Simulation summary

DFT-HSE06 run on Pb4SnSTe4 [#166], +2% biaxial strain in (10-10), no Poisson relaxation finished: computed direct gap E_g,dir = 0.892 eV, E_strain = 8.045 meV/atom, mean in-plane stress (negative in compression) = 1.905 GPa